| compound | space group | theory | bulk modulus [GPa] |
|---|---|---|---|
| GeSeTe | Pmm2 | LDA | 37 |